Calculated properties

Q: What does DFT-r2SCAN give for a (010)-oriented surface of Ga4LuNi in Cmcm, No. 63 (2 Ga termination above Ga)?
A: The workfunction is 4.16 eV.

Q: What does DFT-r2SCAN give for the (310) surface of beta-Zr in Im-3m (ending in half a plane of Zr over Zr)?
A: The workfunction is 3.40 eV.
Experiment gives Zr (β (bcc), Im-3m) a work function of 4 eV (polycrystal).

Q: What does DFT-r2SCAN give for a (001)-oriented surface of ErPt2Si2 in I4/mmm, No. 139 (Si termination above 2 Pt)?
A: The workfunction is 4.59 eV.

Task: estimate the DFT-r2SCAN result for the (10-10) surface of Ti2PbC in P63/mmc (ending in Pb (out of Ti2Pb) over 2 Ti (out of Ti2Pb) and 2 C).
Answer: workfunction 3.72 eV

Task: estimate the DFT-r2SCAN result for the (110) surface of L12 ScPt3 in Pm-3m (ending in half a plane of Pt over ScPt).
Answer: workfunction 4.49 eV

Task: estimate the DFT-r2SCAN result for a (100)-oriented surface of Hf2Sc3Si4 in P4_12_12, No. 92 (2 Si termination above Sc).
Answer: workfunction 3.96 eV

Task: estimate the DFT-r2SCAN result for a (110)-oriented surface of CdCu4Ho in F-43m, No. 216 (HoCu2Cd termination above 2 Cu).
Answer: workfunction 3.54 eV

Q: What does DFT-r2SCAN give for a (001)-oriented surface of Ca3N2Sn3Sr4 in Cmmm, No. 65 (Sr2Ca3N2 termination above Sr2Sn3)?
A: The workfunction is 2.88 eV.